InGaZnO4 in the amorphous state, O atom (bonded to 3 In and 1 Ga; 2.28 Å from the defect) at an O vacancy (charge +2; the missing O was bonded to 3 In and 1 Ga; nearest metals Ga at 2.1 Å, In at 2.3 Å, In at 2.4 Å, In at 2.5 Å and Zn at 3.1 Å) by HSE06 on r²SCAN geometries (remark: such values missed their lab check; a learned potential made the glass; includes a lasting rearrangement of the glass) → quadrupole coupling C_Q of ¹⁷O 3.09 MHz
reaction Ta((CH3)3CNH)(NH3)* → Ta((CH3)3CN)(NH3)* + H* on N-terminated ε-TaN(10-11) by rev-vdW-DF2 (remark: this method puts whole depositions too far uphill) → reaction energy (each species adsorbed separately) -0.87 eV
β-Si3N4, interstitial carbon atom, total magnetization (μB): 0 for q = +2, 1 for q = +1 by DD-r²SCAN (remark: such values missed their lab check) → vertical emission energy if radiative (electron capture at charge +2) 3.99 eV, vertical photoionization energy (electron release from charge +1) 6.68 eV, vertical emission energy if radiative (hole capture at charge +1) 0.27 eV, vertical photoionization energy (hole release from charge +2) 2.96 eV
the aqueous cleavage of the Si-O bond of Si(OSi(OH)3)(OH)2-OSi(OH)3 (a cluster model of SiO2) by water, 3 further explicit waters, in pure water, an alternative to the lowest path found, associative path by PBE0-D3(BJ)/SMD//B3LYP-D4 (remark: this method missed its lab check) → Gibbs energy barrier at 25 °C (largest rise from the reactants or any minimum reached first) 87.1 kJ/mol